{"compound": "α-LiMgN (110) surface", "space_group": "F-43m", "system": "film 7.0 angstroms in thickness", "method": "DFT (r2SCAN)", "valence band maximum below the vacuum level [eV]": 4.00}
{"compound": "orthorhombic MgZn2SSe2 (010) surface", "space_group": "Imm2", "system": "film 10.0 angstroms in thickness", "method": "HSE12", "valence band maximum below the vacuum level [eV]": 6.70}
{"compound": "monoclinic Zr2TiS6", "space_group": "C2/m", "system": "two-dimensional crystal, 1-layer slab", "method": "rVV10", "valence band maximum below the vacuum level [eV]": 6.40}
{"compound": "monoclinic Cs2NH5 (010) surface", "space_group": "Cm", "system": "film 10.9 angstroms in thickness", "method": "BLYP+D3(BJ)", "valence band maximum below the vacuum level [eV]": 2.61}
{"compound": "trigonal SnBr2", "space_group": "P-3m1", "system": "two-dimensional crystal, 4 monolayers", "method": "hybrid DFT (HSE06)", "valence band maximum below the vacuum level [eV]": 6.79}
{"compound": "orthorhombic Ca2CdAs2 (100) surface", "space_group": "Cmc21", "system": "film 8.6 angstroms in thickness", "method": "DFT (PBEsol)", "valence band maximum below the vacuum level [eV]": 4.09}
{"compound": "trigonal InGaSSe", "space_group": "P3m1", "system": "two-dimensional crystal, 1-layer slab", "method": "HISS", "remark": "doubtful", "valence band maximum below the vacuum level [eV]": 6.79}
{"compound": "orthorhombic PbBrI (110) surface", "space_group": "Pnma", "system": "film 10.0 angstroms in thickness", "method": "PBEsol+D3(BJ)", "valence band maximum below the vacuum level [eV]": 5.73}